First-principles data

[DFT (PBEsol)] Au2CuSn3 (P6322), (11-20) surface, 3.7 Å film: work function = 4.41 eV
[r2SCAN+D3(BJ)-ATM] Al1 Cu1 Zr1(10-10) slab (P-62m, no. 189), 5.7 Å film: work function = 3.51 eV
[rVV10] Nb1 S4 Se2 Sn2 (C2/m, no. 12), isolated sheet, 1 layer: work function = 5.71 eV
[WC] In2PSb (P21/m), (010) surface, 11.0 Å film: work function = 4.14 eV
[vdW-DF3-opt2] Hf2 S5 Se1 Sn1, In_{Hf} (next to 6 S) in a sheet, 1 in 6: work function = 6.64 eV
[r2SCAN+SOC] La1 Mg8 Sb6(11-20) slab (R-3, no. 148), 8.1 Å film: work function = 4.07 eV
[HSEsol] PtAu (Cmmm), (100) surface, 5.6 Å film: work function = 5.22 eV
[DFT (r2SCAN)] ordered RhIn0.2Al0.8(101) slab (P4/mmm, no. 123), 8.7 Å film: work function = 3.81 eV
[DFT (PBEsol)] Cr1 Ir2 Zn1(110) slab (P4/mmm, no. 123), 3.8 Å film: work function = 5.02 eV
[hybrid DFT (HSE06)] La3 Y2(10-11) slab (R-3m, no. 166), 9.3 Å film: work function = 3.09 eV
[hybrid DFT (HSE06)] Hf4 Sc1 Zn5(110) slab (P4/mmm, no. 123), 4.6 Å film: work function = 4.04 eV
[DFT (PBEsol)] Rh2Ni3, (0001) film, about 10 Å thick ({111} on the underlying cubic axes), with Cu for the outermost Ni: work function = 5.10 eV
[r2SCAN+rVV10] Mn1 Ru1 Sc1 Si2(100) slab (I-4m2, no. 119), 5.8 Å film: work function = 4.42 eV
[MGGAC] Hf1 O4 W1, slab model of the (100) surface, about 10 Å thick ({110} on the underlying tetragonal axes): work function = 4.93 eV
[DFT (r2SCAN)] Ba1 Co1 Ge2 Rh1(100) slab (I-4m2, no. 119), 8.1 Å film: work function = 3.48 eV
[hybrid DFT (HSE06)] Ge1 Ni1 Ta1(001) slab (Pnma, no. 62), 7.1 Å film: work function = 4.34 eV